As3GeInZn in Cm; r²SCAN+D3(BJ)-ATM; DOS within ~0.2 eV of EF 0.012 states/eV per atom
BaCaO8Ru2 in P-1; r²SCAN+D3(BJ); calculated largest energy gap near the Fermi level 1.150 eV; calculated ε(lowest unoccupied) − ε(highest occupied) 1.150 eV
half-Heusler TiNiGe in F-43m, (110) surface, 7.9 Å film; r²SCAN; VBM depth below vacuum 4.2 eV
AsFe3 in Pm-3m; HSE; calculated bandgap energy 0.0 eV
C3Mo4Si in Pmm2, substitutional B impurity at the C site (B_C) (site 2 of 3), 16.7% B; vdW-DF; DOS within ~0.4 eV of EF 0.448 states/eV per atom
Co4GeSi in Pmn21; GGA-PBEsol; calculated density 8.728 g/cm³; average nearest-neighbour interatomic distance 2.309 angstrom; cell parameter a 3.713 angstrom; lattice parameter b 4.887 angstrom; c 7.055 angstrom; Si–neighbour distance averaged over the 10 closest atoms 2.400 angstrom
F2MnO(010) in P21/c, 7.4 Å film; r²SCAN; average nearest-neighbour interatomic distance 1.770 angstrom; film thickness (nucleus to nucleus) 6.355 angstrom; minimum interatomic distance 1.269 angstrom
Ni2Si2Zr in I4/mmm, substitutional Pb impurity at the Ni site (Pb_Ni), 1 in 10; r²SCAN; DOS within ~0.4 eV of EF 0.429 states/eV per atom
HfInNb(110) in I4mm, 7.5 Å film; r²SCAN+D3(BJ); E_surf 2.1 J m⁻²
Mn5Al in Cmmm; GGA-PBEsol; atomic volume 11 Å³/atom
Ba3Fe2O9Ru in P-3m1, substitutional Os impurity at the Fe site (Os_Fe), 1 in 4; r²SCAN; DOS within ~0.4 eV of EF 0.272 states/eV per atom; largest atomic spin magnetic moment 3.961 μ_B
NbVMo3 in Cmcm, (001) surface, 8.8 Å film; r²SCAN+rVV10; DOS within ~0.2 eV of EF 0.709 states/eV per atom